Within r2SCAN+rVV10, BiSeI (space group Pnma) is found to have a static dielectric constant of 24.

Within HSE06 with spin-orbit coupling, orthorhombic dicalcium silicide (space group Pnma, No. 62) is found to have a HSE06 direct–fundamental gap difference including SOC of 0.00 eV and a SOC-induced band gap narrowing (HSE06) of 0.00 eV.

Within r2SCAN, LuCd3 (space group Cmcm, No. 63) is found to have a density of 9.47 g/cm^3, an energy relative to the most stable decomposition products of -24 meV/atom, a cohesive energy per atom of 2.14 eV atom⁻¹ and a Fermi-level density of states of 0.38 per eV per atom.

orthorhombic barium dichloride was studied in r2SCAN, where its electronic dielectric constant equals 3.06, its lowest optical phonon frequency at Γ equals 35 cm-1, its ω_max(Γ) with LO–TO splitting equals 232 cm-1 and its average frequency of the IR-active modes equals 91 cm-1.

Within r2SCAN+rVV10, LiGaSi2N4 (space group Pmn21, No. 31) is found to have a magnetization M of 0.0 μB per atom.

Zr4CoP (space group P4/mcc) was studied in r2SCAN+rVV10, where its V/N equals 18 Å3/atom.

ScTeI (space group Pmmn, No. 59) (orbitals: I Sc Te) was studied in r2SCAN+D4, where its Te p contribution to the monolayer conduction band minimum equals 7 %.

Within r2SCAN, A15 Mo3Ir is found to have a magnetization M of 0.0 μB per atom.